Calculations on Pd5AuAg2 in P2/m with EAM (force field) yield a bulk modulus of 158 GPa.
With PBEsol, we obtain for ZnAl₂SnN₄ in I4̄ a bulk modulus of 175 GPa.